3C-SiC [F-43m], B on C's site next to B on Si's site, 3C polytype, charge -1, spin 1/2, about C3v symmetry, nucleus: C with 4 Si at 1.88 to 1.90 Å, 6.09 Å from the atom with the most spin, mean of 3 alike by HSE06 → ¹³C hyperfine A-tensor eigenvalue closest to zero 4.84 MHz, ¹³C hyperfine tensor eigenvalue with the second-largest absolute value 4.88 MHz, principal ¹³C hyperfine coupling constant of largest magnitude 8.51 MHz, core-polarization contribution to the ¹³C isotropic hyperfine coupling constant -1.16 MHz